Within DD-RSH-CAM, the neutral yttrium vacancy (V(Y)) (site 1 of 2) in monoclinic Y₂SiMoO₈ (C2, monoclinic) (24 atoms/cell) (remark: doubtful: the result may have an error that comes from the set-up or the analysis) is found to have a calculated largest energy gap near the Fermi level of 2.275 eV.
Within HSE06, Ba substituting for La (site 2 of 2) in La2YScO6 (Pm) (1 in 8) is found to have a calculated largest energy gap near the Fermi level of 4.809 eV, a calculated electronic gap between occupied and empty levels of 0.000 eV, a net spin magnetisation per cell of 1 μ_B and a largest atomic spin magnetic moment of 0.207 μ_B.
Within vdW-DF2, a substitutional tellurium impurity at the sulfur site (Te(S)) (site 1 of 3) in monoclinic Zn₂SSe (Cm, monoclinic) (1/9 substitution) is found to have a calculated largest energy gap near the Fermi level of 1.276 eV and a calculated electronic gap between occupied and empty levels of 1.276 eV.
Ga substituting for In (site 3 of 4) in ScIn4AlN6 (P3m1) (1 in 16) was studied in HSE06, where its calculated largest energy gap near the Fermi level equals 1.720 eV and its calculated electronic gap between occupied and empty levels equals 1.720 eV.
Within GW (G0W0 from r²SCAN), monoclinic SnSi₅N₈ (Pm, monoclinic) is found to have a calculated largest energy gap near the Fermi level of 5.027 eV and a calculated electronic gap between occupied and empty levels of 5.027 eV.
A neutral lithium-on-niobium antisite defect (Li(Nb)) in orthorhombic Li₃NbO₄ (Pmn2₁, orthorhombic) (32 atoms/cell) was studied in HSE06, where its calculated largest energy gap near the Fermi level equals 2.962 eV, its calculated electronic gap between occupied and empty levels equals 2.846 eV, its net spin magnetisation per cell equals 4 μ_B and its largest atomic spin magnetic moment equals 0.922 μ_B.
Within B3PW91, the neutral mercury vacancy (V(Hg)) (site 2 of 2) in triclinic PbCd₂Hg₂Se₅ (P1, triclinic) (30 atoms/cell) is found to have a calculated largest energy gap near the Fermi level of 1.203 eV.
A substitutional carbon impurity at the phosphorus site (C(P)) in orthorhombic Ag₃PSe₄ (Pmn2₁, orthorhombic) (1/4 substitution) was studied in HSE06, where its calculated largest energy gap near the Fermi level equals 1.308 eV and its calculated electronic gap between occupied and empty levels equals 0.000 eV.
Within HSE06, a Rb-on-K substitution in potassium hafnium hydride K$_{2}$HfH$_{6}$ (P$\bar{6}$2m, #189) (16.7% Rb doping) is found to have a calculated largest energy gap near the Fermi level of 4.822 eV and a calculated electronic gap between occupied and empty levels of 4.822 eV.
Zn2TiO4 (P4322) was studied in HSE06, where its calculated largest energy gap near the Fermi level equals 4.242 eV and its calculated electronic gap between occupied and empty levels equals 4.242 eV. In the lab, Zn2TiO4 (cubic inverse spinel, Fd-3m) shows an optical gap of 3.44 eV (direct Tauc plot, phase assigned within multiphase powder, diffuse reflectance Tauc plot).
A substitutional lead impurity at the scandium site (Pb(Sc)) in a sheet of ScPS₄ (1/6 substitution) was studied in HSE06, where its calculated largest energy gap near the Fermi level equals 2.116 eV, its calculated electronic gap between occupied and empty levels equals 0.668 eV, its net spin magnetisation per cell equals 1 μ_B and its largest atomic spin magnetic moment equals 0.145 μ_B.
Within LDA, Al2PBi (I-42d) is found to have a calculated largest energy gap near the Fermi level of 0.868 eV and a calculated electronic gap between occupied and empty levels of 0.868 eV.